DFT results

crystal & symmetry & functional & result \\
\hline
monoclinic Ni$_{4}$Pt$_{5}$ & C2/m & r²SCAN & density of states at the Fermi energy including spin-orbit interaction 1.13 per eV per atom; cohesive energy including spin-orbit coupling 4.97 eV per atom \\
ThPuS2 & R-3m & r²SCAN & density of states at the Fermi energy including spin-orbit interaction 0.64 per eV per atom \\
hexagonal Hf$_{3}$Co$_{2}$Cu$_{3}$ & P-62m & r²SCAN & density of states at the Fermi energy including spin-orbit interaction 0.69 per eV per atom; cohesive energy including spin-orbit coupling 5.04 eV per atom \\
Mg8Au2Al & Imm2 & r²SCAN & density of states at the Fermi energy including spin-orbit interaction 0.29 per eV per atom \\
orthorhombic Gd$_{2}$HgPb$_{3}$ & Cmmm & r²SCAN & density of states at the Fermi energy including spin-orbit interaction 0.48 per eV per atom \\
YHfN2 & R-3m & r²SCAN & density of states at the Fermi energy including spin-orbit interaction 0.21 per eV per atom; cohesive energy including spin-orbit coupling 6.90 eV per atom \\
Sc2PtSn2 & C2/m & r²SCAN & density of states at the Fermi energy including spin-orbit interaction 0.66 per eV per atom \\
hexagonal TiRhIr & P6$_{3}$/mmc & r²SCAN & density of states at the Fermi energy including spin-orbit interaction 0.46 per eV per atom; cohesive energy including spin-orbit coupling 6.21 eV per atom \\
rhombohedral AuSnS$_{2}$ & R-3m & r2SCAN+rVV10 & density of states at the Fermi energy including spin-orbit interaction 0.42 per eV per atom \\
cubic ScPdAuZn & F-43m & r²SCAN & density of states at the Fermi energy including spin-orbit interaction 0.44 per eV per atom \\
monoclinic Ge$_{2}$SbO$_{6}$ & C2/c & r²SCAN & density of states at the Fermi energy including spin-orbit interaction 0.09 per eV per atom \\
monoclinic V$_{2}$Pd$_{5}$Pt$_{4}$ & P2/m & r²SCAN & density of states at the Fermi energy including spin-orbit interaction 0.85 per eV per atom \\